When one P atom in W(110) (substitutional site, top surface layer) is calculated with RPBE on rescaled rev-vdW-DF2 geometries (remark: the same calculation in rev-vdW-DF2 missed its lab check on pure metals), the substitutional incorporation energy (P source: gaseous PH3 minus 3/2 H2, W sink: crystalline W) is -0.94 eV and the solute segregation energy (zero at the corresponding site 4.4 Å deep, negative where this site is more stable) is -2.42 eV.
When Ga in place of one Ni atom in the top plane of the ferromagnetic Ni(111) surface is calculated with BEEF-vdW on rescaled rev-vdW-DF2 geometries (remark: the same calculation in rev-vdW-DF2 missed its lab check on pure metals), the reaction energy for substituting Ga for Ni, consuming GaH3(g) and releasing 3/2 H2(g) and ferromagnetic Ni(s) is -2.81 eV and the solute segregation energy (zero at the corresponding site 4.0 Å deep, negative where this site is more stable) is -0.53 eV.
We ran BEEF-vdW on rescaled rev-vdW-DF2 geometries on F in place of one Si atom 0.7 Å below the Si/Ti-terminated TiSi(210) surface (axes b < c < a, F relaxes off the site) (remark: the same calculation in rev-vdW-DF2 missed its lab check on pure metals) and found that its incorporation energy of F in place of Si (F supplied by gaseous HF minus ½ H2, displaced atom going to crystalline Si) is 0.44 eV and its solute segregation energy (zero at the corresponding site 5.0 Å deep, negative where this site is more stable) is -1.12 eV.
We ran BEEF-vdW on rescaled rev-vdW-DF2 geometries on a single As-for-Al substitution in the surface plane of NiAl(110) with mixed Al/Ni termination (remark: the same calculation in rev-vdW-DF2 missed its lab check on pure metals) and found that its substitutional incorporation energy (As source: gaseous AsH3 minus 3/2 H2, Al sink: crystalline Al) is -0.49 eV and its solute segregation energy (zero at the corresponding site 4.2 Å deep, negative where this site is more stable) is -1.53 eV.
When aluminum in place of an tantalum atom in amorphous Ir45Ta55 (sample mean, one value per site) is calculated with DFT (r2SCAN) (remark: not checked against measurements; a learned potential made the glass; only 2 sites gave a value), the substitutional defect formation energy (bulk Al and bulk Ta reservoirs) is -0.57 eV.
When platinum in place of an tantalum atom in amorphous Ta2N (sample mean, one value per site) is calculated with PBEsol on r²SCAN geometries (remark: not checked against measurements; a learned potential made the glass), the substitutional defect formation energy (bulk Pt and bulk Ta reservoirs) is 1.32 eV.
We ran r²SCAN+rVV10 on rescaled rev-vdW-DF2 geometries on Rh(111) with one Rh atom 4.3 Å below the surface replaced by Ni (remark: the same calculation in rev-vdW-DF2 missed its lab check on pure metals; the slab may have a lower magnetic state) and found that its E_sub (Ni replacing Rh, vs. solid Rh and FM solid Ni) is 0.36 eV.
We ran RPBE on rescaled rev-vdW-DF2 geometries on Ni in place of one Si atom in the top plane of the Si-terminated MnP-type RhSi(011) surface (axes b < a < c) (remark: the same calculation in rev-vdW-DF2 missed its lab check on pure metals) and found that its E_sub (Ni replacing Si, vs. solid Si and FM solid Ni) is 2.12 eV and its solute segregation energy (zero at the corresponding site 4.2 Å deep, negative where this site is more stable) is -0.47 eV.
We ran r²SCAN+rVV10 on rescaled rev-vdW-DF2 geometries on Cu in place of one Nb atom 3.3 Å below the Si-terminated NbSi2(10-12) surface (remark: the same calculation in rev-vdW-DF2 missed its lab check on pure metals) and found that its E_f(Cu_Nb) with respect to solid Cu and Nb is 3.01 eV and its solute segregation energy (zero at the corresponding site 4.1 Å deep, negative where this site is more stable) is -0.63 eV.
We ran rev-vdW-DF2 on P in place of one Mo atom 0.6 Å below the Si-terminated Mo3Si(110) surface (P relaxes off the site) (remark: this method missed its lab check on pure metals) and found that its substitutional incorporation energy (P source: gaseous PH3 minus 3/2 H2, Mo sink: crystalline Mo) is 0.38 eV and its solute segregation energy (zero at the corresponding site 4.1 Å deep, negative where this site is more stable) is -0.28 eV.
When the W_Si defect in the topmost plane of the Si-terminated (011) surface of IrSi (indices refer to a cell with b < a < c) is calculated with r²SCAN+rVV10 on rescaled rev-vdW-DF2 geometries (remark: the same calculation in rev-vdW-DF2 missed its lab check on pure metals), the E_f(W_Si) with respect to solid W and Si is 3.21 eV.
When one Pd atom in Mo(110) (substitutional site, top surface layer) is calculated with RPBE on rescaled rev-vdW-DF2 geometries (remark: the same calculation in rev-vdW-DF2 missed its lab check on pure metals), the E_f(Pd_Mo) with respect to solid Pd and Mo is -0.45 eV and the solute segregation energy (zero at the corresponding site 4.4 Å deep, negative where this site is more stable) is -1.32 eV.
We ran BEEF-vdW on rescaled rev-vdW-DF2 geometries on stepped Ir(211) with one Ir atom at a depth of 4.6 Å replaced by Ti (remark: the same calculation in rev-vdW-DF2 missed its lab check on pure metals) and found that its E_f(Ti_Ir) with respect to solid Ti and Ir is -2.43 eV.
When substitutional Ru at the Mo site 3.1 Å below the Si-terminated (112) surface of tetragonal MoSi2 is calculated with BEEF-vdW on rescaled rev-vdW-DF2 geometries (remark: the same calculation in rev-vdW-DF2 missed its lab check on pure metals), the E_f(Ru_Mo) with respect to solid Ru and Mo is -0.10 eV and the solute segregation energy (zero at the corresponding site 5.0 Å deep, negative where this site is more stable) is -0.14 eV.
We ran r²SCAN+rVV10 on rescaled rev-vdW-DF2 geometries on Si substituting for one Al atom at a depth of 2.2 Å in Al/Ir-terminated IrAl(110) (remark: the same calculation in rev-vdW-DF2 missed its lab check on pure metals) and found that its E_f(Si_Al) with respect to solid Si and Al is 0.69 eV and its solute segregation energy (zero at the corresponding site 4.4 Å deep, negative where this site is more stable) is -0.39 eV.
When Cu(110) with one Cu atom 2.5 Å below the surface replaced by Ni is calculated with BEEF-vdW on rescaled rev-vdW-DF2 geometries (remark: the same calculation in rev-vdW-DF2 missed its lab check on pure metals), the E_sub (Ni replacing Cu, vs. solid Cu and FM solid Ni) is 0.03 eV and the solute segregation energy (zero at the corresponding site 3.7 Å deep, negative where this site is more stable) is 0.07 eV.
We ran RPBE on rescaled rev-vdW-DF2 geometries on the NiSi2(111) slab containing one Si_Ni antisite defect 3.8 Å from its Si-terminated surface (remark: the same calculation in rev-vdW-DF2 missed its lab check on pure metals) and found that its formation energy of substitutional Si on the Ni site, referenced to solid Si and ferromagnetic solid Ni is 2.81 eV.
We ran rev-vdW-DF2 on substitutional Cl on the Ti site 4.5 Å below the Si-terminated C49-TiSi2(021) surface (axes a < c < b, Cl relaxes off the site) (remark: this method missed its lab check on pure metals; the real surface would probably be partly covered by its own adatoms; a host atom moved far off its site) and found that its incorporation energy of Cl in place of Ti (Cl supplied by gaseous HCl minus ½ H2, displaced atom going to crystalline Ti) is 5.25 eV.
We ran RPBE on rescaled rev-vdW-DF2 geometries on In in place of one Si atom in the top plane of the Ni/Si-terminated NiSi(111) surface (axes b < a < c) (remark: the same calculation in rev-vdW-DF2 missed its lab check on pure metals) and found that its substitutional incorporation energy (In source: gaseous InH3 minus 3/2 H2, Si sink: crystalline Si) is -1.66 eV and its solute segregation energy (zero at the corresponding site 4.9 Å deep, negative where this site is more stable) is -1.28 eV.
We ran BEEF-vdW on rescaled rev-vdW-DF2 geometries on one Sb atom replacing one Si atom 3.1 Å under the Si-terminated (011) face of PtSi (indices refer to a cell with b < a < c) (remark: the same calculation in rev-vdW-DF2 missed its lab check on pure metals) and found that its substitutional incorporation energy (Sb source: gaseous SbH3 minus 3/2 H2, Si sink: crystalline Si) is 0.15 eV and its solute segregation energy (zero at the corresponding site 5.1 Å deep, negative where this site is more stable) is 0.01 eV.
When one Al atom replacing one Si atom 5.3 Å under the Si-terminated (021) face of ZrSi2 (axes c < a < b) is calculated with rev-vdW-DF2 (remark: this method missed its lab check on pure metals), the E_f(Al_Si) with respect to solid Al and Si is 0.30 eV.
When W_Si in CsCl-type RuSi(110) (Ru/Si termination, site depth 4.2 Å) is calculated with RPBE on rescaled rev-vdW-DF2 geometries (remark: the same calculation in rev-vdW-DF2 missed its lab check on pure metals), the E_f(W_Si) with respect to solid W and Si is 2.08 eV.
When Ti(0001) with one Ti atom 2.2 Å below the surface replaced by N (N displaced from the lattice site after relaxation) is calculated with RPBE on rescaled rev-vdW-DF2 geometries (remark: the same calculation in rev-vdW-DF2 missed its lab check on pure metals; magnetic, but relaxed without spin; metastable, as a structure with a displaced host atom lies over 1 eV lower), the substitutional incorporation energy (N source: gaseous NH3 minus 3/2 H2, Ti sink: crystalline Ti) is 0.00 eV and the solute segregation energy (zero at the corresponding site 4.5 Å deep, negative where this site is more stable) is 0.06 eV.
When Br in place of one N atom 2.1 Å below the TiN(100) surface is calculated with rev-vdW-DF2 (remark: this method missed its lab check on pure metals; run without spin, though it may be magnetic), the substitution energy (Br taken from gaseous HBr minus ½ H2, N returned to gaseous NH3 minus 3/2 H2) is 6.84 eV and the solute segregation energy (zero at the corresponding site 4.3 Å deep, negative where this site is more stable) is 0.37 eV.